First-principles data

Within PET-OMAD-S+D3(BJ) (machine-learned potential), LiCuInAlS4 in I-4 is found to have a bulk modulus of 65 GPa.
Within r2SCAN, monoclinic RbKBi2F8 in C2/m (remark: doubtful: two programs disagree under PBEsol) is found to have a volume of 17.7 Å³ per atom.